hybrid DFT (HSE06) run on amorphous In-Ga-Zn oxide (In:Ga:Zn = 1:1:4), interstitial H (charge 0; as H on metal; nearest metals Zn at 1.8 Å, Zn at 1.8 Å, Ga at 3.1 Å, In at 3.1 Å and Zn at 3.2 Å) (remark: not checked against measurements; a learned potential made the glass; the structure isn't a minimum in HSE06) finished: energy relative to the mean of the two neighbouring charge states (positive if this form is never stable, counting only the hydride at -1) = 2.20 eV
RPBE on rescaled rev-vdW-DF2 geometries run on subsurface interstitial H under the stepped Ru(10-15) surface, 1.0 H atoms/nm², most stable site 2.15 to 4.3 Å deep finished: absorption energy (H taken from gaseous ½ H2, negative if exothermic) = 0.45 eV
hybrid DFT (HSE06) run on m-HfO₂, nickel at an interstitial site, spin magnetic moments of 0 and 1 μB in charge states +2 and +1, respectively (remark: a lower electronic state was found; such values missed their lab check) finished: emission width at 0 K (electron capture at charge +2) = 0.64 eV
LAK on r2SCAN geometries run on amorphous oxide of In and Ga in the atomic ratio 1:1, O atom (bonded to 1 In and 2 Ga; 3.29 Å from the defect) at interstitial H (charge -1; as H on metal; nearest metals In at 1.8 Å, Ga at 2.9 Å, Ga at 3.0 Å, Ga at 3.2 Å and Ga at 3.3 Å) (remark: such values missed their lab check; a learned potential made the glass; usually not the lowest form at this charge; the sign means little, as η is near 1) finished: quadrupole coupling C_Q of ¹⁷O = -3.03 MHz
rev-vdW-DF2 run on interstitial F atom in the subsurface layers of the Ni/Si-terminated NiSi(010) slab, lattice parameters ordered b < a < c, 1.7 atoms nm⁻² F, minimum-energy site at most 2.15 Å deep (remark: metastable, as a structure with a displaced host atom lies lower) finished: vibrational frequency of F in the fixed host (lowest of three modes) = 172 cm⁻¹, vibrational frequency of F in the fixed host (middle of three modes) = 245 cm⁻¹, vibrational frequency of F in the fixed host (highest of three modes) = 469 cm⁻¹
r2SCAN+rVV10 run on bare GaAs(110), etch step *AsH2 + *AsH → *As + AsH3(g) (AsH3 forming from AsH2 and a neighbouring AsH; once the site has reacted with 3 HF), 1.35 nm² cell (remark: not checked against measurements; a higher saddle may lie on the way; the initial surface may have a lower form; the product's form varies between like surfaces; the reference surface relaxed to a lower form; the saddle covers only a later part of the step; the saddle covers only part of the step) finished: reverse barrier (from the adsorbed products) = 1.17 eV
TASK run on interface-adjacent O vacancy for o-HfO₂(100) on a-Al₂O₃, distance to interface 1 = 4.2 Å, in a-Al₂O₃, Al coordination number 3 (remark: one site in one model; shallow levels aren't counted; a lower structure may be missing) finished: stable charge with the Fermi level at the VBM of orthorhombic HfO2 = 2 e, stable charge with the Fermi level at the CBM of orthorhombic HfO2 = 0.00 e
DFT (r2SCAN) run on amorphous In-Ga-Zn oxide (In:Ga:Zn = 1:3:6), Ga atom (bonded to 4 O; 3.53 Å from the defect) at an O vacancy (charge 0; the missing O was bonded to 1 Ga and 3 Zn; nearest metals Ga at 1.6 Å, Zn at 1.6 Å, Zn at 2.1 Å, Zn at 2.4 Å and Ga at 3.4 Å) (remark: such values missed their lab check; a learned potential made the glass) finished: quadrupole coupling C_Q of ⁷¹Ga = 15.4 MHz, field-gradient asymmetry η = 0.60
HSE06 ΔSCF on r2SCAN geometries run on amorphous multicomponent oxide with In, Ga and Zn cations in a mole ratio of 2:3:1, Ga atom (neighbours O at 1.76, 1.76 and 1.79 Å; nearest metal Zn at 2.90 Å; 2.37 Å from the defect) at an O vacancy (charge +2; the missing O was bonded to 2 In and 2 Ga; nearest metals Ga at 2.4 Å, In at 2.5 Å, Ga at 2.6 Å, In at 2.9 Å and In at 3.6 Å) (remark: not checked against measurements; a learned potential made the glass; without the cell's charged background, about 0.2 eV higher per unit of positive charge) finished: core-level Ga 2p binding-energy shift (relative to its element's mean in the defect-free film) = 0.85 eV
optB88-vdW//rev-vdW-DF2 run on CCHCHCC on Si/Ti-terminated Ti₅Si₃(0001) (remark: the same calculation in rev-vdW-DF2 missed its lab check) finished: formation energy (against CH4(g) and H2(g)) = 5.21 eV
DFT-PBEsol run on Ta [Im3̄m, cubic], I randomly substituted for Ta, defect-to-lattice-site ratio 3.0:100 finished: density = 16.9 g/cm³, volume change from the perfect crystal with as many sites (uncertain by 0.5 points or more) = 0.8 %
optB88-vdW//rev-vdW-DF2 run on Zr(CH3C(CH2)CH3)Cp2Cl adsorbed on Al-terminated D023-ZrAl3(110) (remark: the same calculation in rev-vdW-DF2 missed its lab check) finished: formation energy (against Zr(s), CH4(g), HCl(g) and H2(g)) = 9.56 eV
r2SCAN+rVV10 run on single Bi adatom on a MoSe₂ monolayer (remark: this method missed its lab check on barriers) finished: hopping diffusion barrier in the easiest direction = 0.024 eV
HSE06 on r2SCAN+rVV10 geometries run on 8-formula-unit perovskite BaZrO₃ cell containing 1 Y in place of Zr and 1 H on interstitial sites, most stable arrangement identified, P1 cell fully relaxed at 0 GPa (remark: not checked against measurements) finished: calculated band gap = 4.73 eV
ωB97M-V/SMD//B3LYP-D4 run on acidic Si–O hydrolysis (cluster: Si(OSiH₃)₂F-OSiH₃, model for: SiO₂, etchant: aq. H₃O⁺), 3 extra explicit H2O, [etchant] = 1 M, associative pathway (remark: this method missed its lab check; in ωB97M-V/SMD it lies below a neighboring minimum, so is no barrier from that side; probably too high, as the hydronium must stay beside the bond) finished: Gibbs energy of the third transition state relative to the separated reactants (Si-O breaks, 25 °C) = 79.2 kJ/mol
r2SCAN molecular dynamics run on InGaZnO₄, primary knock-on oxygen atom, Ga/Zn-ordered layered cell with b shortest and c longest, coordinated by 2 Ga and 2 Zn, 182-atom cell, 0 K, kick direction [0.54 1 0.46], 52° off the closest bond direction, missing the In atom 4.6 Å downrange by 1.1 Å (remark: this method missed its lab check in oxides; may be off, as a trajectory didn't conserve energy well; may depend on the k-points and the cell's size; from the kinematics of one head-on collision with a free atom) finished: minimum H ion energy to give the threshold recoil (for any lasting damage) = 61.4 eV, minimum He ion energy to give the threshold recoil (for any lasting damage) = 21.4 eV, minimum B ion energy to give the threshold recoil (for any lasting damage) = 14.2 eV, minimum F ion energy to give the threshold recoil (for any lasting damage) = 13.8 eV, minimum Ar ion energy to give the threshold recoil (for any lasting damage) = 16.8 eV, minimum As ion energy to give the threshold recoil (for any lasting damage) = 23.6 eV
PW6B95-D3(BJ) on a saddle from the learned potential OrbMol-v2 run on the gas-phase insertion RuOF4 + SiCl2 → RuO(SiCl2F)F3 (remark: not checked against measurements; DFT didn't confirm this saddle) finished: transition-state electronic energy relative to the separated reactants (singlet path) = -4.8 kJ/mol
PBE0-D3(BJ)/SMD//B3LYP-D4 run on aqueous-phase reaction between H₂O₂ and Cd(OH)(SeH)(H₂O)₂ forming H₂O and Cd(OH)(OSeH)(H₂O)₂, 1 M undissociated species in pure water, implicit solvent only (remark: checked against only a few measurements) finished: Gibbs energy of reaction at 25 °C = -117.0 kJ/mol
HSE06 + one-dimensional multiphonon theory run on low quartz (SiO₂), carbon–phosphorus defect pair (C_O–P_Si), spin magnetic moments of 1 and 0 μB in charge states 0 and -1, respectively (remark: depends on where the coupling is taken; such values missed their lab check badly, and real capture can be far faster) finished: direct multiphonon capture cross-section at 300 K (electron capture at charge 0) = 2.9e-19 cm², direct multiphonon capture cross-section at 150 K (electron capture at charge 0) = 1.7e-19 cm², direct multiphonon capture cross-section at 450 K (electron capture at charge 0) = 7e-19 cm², direct multiphonon capture coefficient at 300 K (electron capture at charge 0) = 4.8e-12 cm³/s, activation energy of the capture cross-section near 300 K (electron capture at charge 0) = 0.04 eV
harmonic transition-state theory on optB88-vdW//rev-vdW-DF2 run on CuI* decomposition to Cu* + I* over Al-terminated θ-CuAl₂ (001) pre-covered by 15.7 Al nm⁻², 1.46 nm² of surface per periodic cell (remark: the same calculation in rev-vdW-DF2 missed its lab check on clean surfaces' barriers; the surface itself rearranges; it may split as it lands) finished: log10 of the forward rate constant in s⁻¹ (200 °C) = 12.0, log10 of the forward rate constant in s⁻¹ (300 °C) = 12.0, log10 of the forward rate constant in s⁻¹ (400 °C) = 12.0
harmonic transition-state theory on r2SCAN+rVV10//rev-vdW-DF2 run on dissociation of H from adsorbed BH₂OC(CH₃)(CHC(CH₃)(O)), leaving BHOC(CH₃)(CHC(CH₃)(O))* with H* also adsorbed, at Mo(110) (remark: the same calculation in rev-vdW-DF2 missed its lab check on barriers; a lower, chelated state may have been missed) finished: log10 of the forward rate constant in s⁻¹ (200 °C) = 10.7, log10 of the forward rate constant in s⁻¹ (300 °C) = 11.3, log10 of the forward rate constant in s⁻¹ (400 °C) = 11.8
DFT (r2SCAN) run on heavily Zn-doped GaAlAs₂ (P-4m2) with 6.25% substitution on the Ga sublattice (6.8×10²⁰ cm⁻³), non-SOC calculation, ordered alloy host at its undoped r2SCAN lattice constants, periodic neutral impurity array (remark: not checked against measurements) finished: Fermi level below the valence band edge = 0.180 eV, Fermi level below the conduction band edge = 1.624 eV
LAK on r2SCAN geometries run on amorphous In-Ga-Zn oxide (In:Ga:Zn = 1:1:2), O atom (neighbours Ga at 1.83 Å (which has 4 O), Ga at 1.85 Å (4 O), Zn at 2.14 Å (4 O); 3.19 Å from the defect) at an O vacancy (charge 0; the missing O was bonded to 1 In and 2 Zn; nearest metals Zn at 1.9 Å, Zn at 2.0 Å, Ga at 2.7 Å, In at 2.7 Å and Zn at 3.5 Å) (remark: such values missed their lab check; a learned potential made the glass) finished: quadrupole coupling C_Q of ¹⁷O = 5.10 MHz, field-gradient asymmetry η = 0.44
optB88-vdW//rev-vdW-DF2 run on reaction SiH3Cl* → SiH3* + Cl* on Si-terminated IrSi(011) (axes b < a < c) precovered with 2.5 CH2CHCH2 per nm², 1.57 nm² of surface per periodic cell (remark: the same calculation in rev-vdW-DF2 missed its lab check on clean surfaces' barriers; the saddle has no imaginary mode on a rigid slab; the layer rearranges into a higher form than its reference, and a lower one may exist; the saddle is mainly another motion than the bond's breaking; further bonds break past the saddle) finished: activation barrier from the adsorbed reactant = 0.58 eV, reverse activation barrier from the separately adsorbed products = 2.04 eV, energy of the transition state relative to the gas-phase reactant = 0.17 eV
hybrid DFT (HSE06) run on a Si vacancy near the interface of SiO2 on the polar faces of 4H-SiC (model 3), 0.6 Å into the 4H-SiC from interface 1, the Si face, (0001), of 4H-SiC against SiO2, at a site bonded to 3 C + 1 O (remark: one site in one model) finished: net spin moment (charge state -2) = 2 μB, shortest distance across the vacancy, O-C (charge state -2) = 3.23 Å, largest Hirshfeld spin of one atom, on C (charge state -2) = 0.52 μB
B2GP-PLYP-D3(BJ)//ωB97X-D3(BJ) run on dissociative (e,2e) reaction of gas-phase BCl₂(NC₄H₈) leading to neutral BCl(NC₄H₈) and the Cl⁺ ion, ligand: pyrrolidino (remark: not checked against measurements) finished: thermochemical threshold energy at 0 K = 18.03 eV
DFT (r2SCAN) run on wurtzite GaN [P63mc], Si on Ga's site next to a vacancy of Ga, in its lowest form at each charge (remark: not checked against measurements) finished: lowest principal value of the elastic dipole (positive if it expands the crystal) (charge -2, Fermi level at the valence band top) = -6.0 eV, middle principal value of the elastic dipole (positive if it expands the crystal) (charge -2, Fermi level at the valence band top) = -2.4 eV, highest principal value of the elastic dipole (positive if it expands the crystal) (charge -2, Fermi level at the valence band top) = -1.9 eV
r2SCAN+rVV10 run on vacancy-compensated Sr-doped Pca2₁ Hf₀.₅Zr₀.₅O₂, Sr on 6.25% of cation sites and vacancies on 3.12% of O sites, Hf₁₅Zr₁₅Sr₂O₆₂ SQS (one configuration), (001) film strained biaxially by -2%, collective polarization reversal, anions crossing the cation planes, Pbcm-mediated finished: mean travel of the anions relative to the cations = 0.662 Å, effective charge of an anion over its travel = -1.96 e
CCSD(T)//ωB97X-D3(BJ) run on gas-phase ligand exchange between SiHCl₃ and BBr₃ to form SiBrCl₃ and BHBr₂ (remark: not checked against measurements) finished: reaction enthalpy at 298 K = -16.0 kJ/mol
DD-PBE0 on HSE06 geometries run on 4H-SiC [P6₃mc, hexagonal], chlorine atom occupying a carbon lattice site paired with a vanadium atom occupying a silicon lattice site, 4H polytype, charge +3, spin 1/2, on the quasi-cubic site of C and the quasi-cubic site of Si, about Cs symmetry, nucleus: Si with 4 C at 1.85 to 1.94 Å and 1 V at 2.62 Å, 2.62 Å from the atom with the most spin, mean of 2 alike (remark: the isotropic part lacks core polarization) finished: isotropic ²⁹Si hyperfine coupling a = -27.0 MHz, axial ²⁹Si hyperfine coupling b (A∥ = a + 2b) = -1.04 MHz
DFT (r2SCAN) run on Be [P63/mmc], in shear on (0001) along [1-100], other stresses relaxed finished: distance between the Be-Be neighbours that the load stretches most (at 0% shear strain) = 2.212 Å, distance between the Be-Be neighbours that the load stretches most (at 1.4% shear strain) = 2.228 Å, distance between the Be-Be neighbours that the load stretches most (at 3.5% shear strain) = 2.254 Å, distance between the Be-Be neighbours that the load stretches most (at 7% shear strain) = 2.304 Å, distance between the Be-Be neighbours that the load stretches most (at 10.5% shear strain) = 2.367 Å, distance between the Be-Be neighbours that the load stretches most (at 12.2% shear strain) = 2.412 Å
ωB97M-V/SMD//B3LYP-D4 run on reaction of water with Si(SiH₃)₃-Br (a cluster model for silicon previously etched with a halogen) that breaks the Si-Br bond in aqueous solution, neat H₂O, associative path, 6 added explicit H₂O (remark: this method missed its lab check; rough, as its top isn't a saddle) finished: gas-phase electronic part of the Gibbs energy barrier at 25 °C = -22.1 kJ/mol, continuum solvation part of the Gibbs energy barrier at 25 °C = -3.0 kJ/mol, zero-point part of the Gibbs energy barrier at 25 °C = 4.5 kJ/mol, thermal enthalpy part of the Gibbs energy barrier at 25 °C = 2.4 kJ/mol, entropic (-TΔS) part of the Gibbs energy barrier at 25 °C = 43.8 kJ/mol